Relaxed structures from a DFT study of the reaction Ti(CH3)2Cp2* → Ti(CH2)(CH3)Cp2* + H* on Si-terminated C54-TiSi2(111) precovered with 13.2 H per nm²

They can include metastable forms and reference structures, such as a clean host or a free molecule. Learned potentials proposed many of the starting structures, and made any amorphous part.

A slab (H24Si64Ti32), relaxed in rev-vdW-DF2 with the first 40 atoms held:
120
Lattice="13.9682 0 0 -5.9337 13.0041 0 0 0 27.5" pbc="T T F"
Si 10.981 0.555 6
Si 1.509 2.181 6
Si 6.006 3.806 6
Si 10.502 5.432 6
Si 1.03 7.057 6
Si 5.526 8.683 6
Si -3.946 10.308 6
Si 0.551 11.934 6
Si 8.08 1.548 6.934
Si -1.392 3.174 6.934
Si 3.104 4.799 6.934
Si 7.601 6.425 6.934
Si -1.871 8.05 6.934
Si 2.625 9.676 6.934
Si 7.122 11.301 6.934
Si -2.35 12.927 6.934
Ti 13.449 0.798 7.256
Ti 3.977 2.423 7.256
Ti 8.473 4.049 7.256
Ti -0.999 5.674 7.256
Ti 3.498 7.3 7.256
Ti 7.994 8.925 7.256
Ti -1.478 10.551 7.256
Ti 3.019 12.176 7.256
Ti 6.051 0.165 8.19
Ti 10.548 1.791 8.19
Ti 1.076 3.416 8.19
Ti 5.572 5.042 8.19
Ti 10.068 6.667 8.19
Ti 0.597 8.293 8.19
Ti 5.093 9.918 8.19
Ti -4.379 11.544 8.19
Si 1.948 1.04 8.512
Si 6.445 2.666 8.512
Si 10.941 4.291 8.512
Si 1.469 5.917 8.512
Si 5.965 7.542 8.512
Si -3.506 9.168 8.512
Si 0.99 10.793 8.512
Si 5.486 12.419 8.512
Si 8.456 0.476 9.431
Si 13.02 2.066 9.415
Si 3.487 3.696 9.438
Si 8.028 5.316 9.41
Si -1.469 6.969 9.409
Si 3.08 8.571 9.392
Si 7.538 10.214 9.434
Si -1.895 11.817 9.42
Si 4.3 1.296 9.679
Si -0.676 4.555 9.713
Si 3.836 6.178 9.735
Si 8.335 7.807 9.703
Si -1.143 9.451 9.733
Si 3.347 11.084 9.693
Si 7.854 12.685 9.726
Si 8.831 2.939 9.761
Si 10.887 0.633 10.461
Si 5.913 3.896 10.486
Si 1.009 7.166 10.508
Si -4.024 10.356 10.498
Si 1.424 2.283 10.735
Si 10.455 5.491 10.657
Si 5.532 8.782 10.661
Si 0.516 12.054 10.741
Ti 1.341 9.636 10.937
Ti 11.309 3.086 11.041
Ti 1.78 4.793 11.035
Ti 6.29 6.356 11.011
Ti -3.117 7.994 11.02
Ti 5.836 11.293 11.027
Ti -3.66 12.836 10.959
Ti 6.741 1.552 11.077
Ti 3.858 2.493 11.876
Ti -1.181 5.809 11.892
Ti 7.908 8.96 11.95
Ti 13.489 0.828 12.043
Si 8.668 6.632 12.029
Ti 3.463 7.357 12.026
Si 3.694 9.861 11.953
Ti 2.966 12.216 11.963
Si 4.662 0.161 12.094
Ti 8.48 4.129 12.052
Ti -1.407 10.641 12.065
Si 9.162 1.762 12.196
Si 4.188 5.007 12.2
Si -0.631 8.306 12.176
Si 8.23 11.474 12.195
Si -0.295 3.394 12.272
H -2.195 7.237 12.525
Si 11.08 0.43 12.771
Si 6.072 3.574 12.804
Si 1.066 6.655 12.828
Si -3.8 10.199 12.85
Si 2.087 0.95 13.217
Si 5.974 7.542 13.213
Si 1.184 10.622 13.241
H 3.761 10.913 13.191
Si 11.021 4.157 13.273
H 8.635 7.717 13.254
H -1.529 12.144 13.296
H 2.674 2.414 13.439
H 8.768 2.804 13.385
H 3.783 6.054 13.384
H 4.479 8.196 13.416
H 6.607 8.999 13.405
H -1.272 9.207 13.365
H 7.806 12.5 13.373
H 0.589 1.419 13.517
H 9.561 4.891 13.456
H -2.193 5.526 13.545
H 2.233 7.508 13.543
H 1.742 12.103 13.475
H 12.332 1.041 13.596
H 7.284 4.325 13.574
H -0.27 11.002 13.644
H -0.052 3.533 13.766
H 2.363 0.286 14.535
H 1.565 9.915 14.509
H 11.174 3.55 14.638
H 6.167 6.949 14.579
